amorphous InGaZnO4 (a-InGaZnO4), O atom (bonded to 1 In, 1 Ga and 1 Zn; 3.00 Å from the defect) at interstitial H (charge -1; as a hydroxyl; nearest metals Ga at 2.5 Å, Ga at 2.7 Å, In at 2.7 Å, Zn at 2.7 Å and Ga at 2.8 Å) by r2SCAN (remark: not checked against measurements; a learned potential made the glass; it may ionize in a larger cell; metals trap two of the electrons, and in HSE06 such forms are almost never as stable as charge +1; includes a lasting rearrangement of the glass; without the cell's charged background, about 0.2 eV higher per unit of positive charge; with the core hole its sign may differ) => O 1s BE shift (initial state only) vs. mean O BE of the defect-free film -0.37 eV, ΔEB(O 1s, initial state) with respect to the same site in the defect-free cell -0.02 eV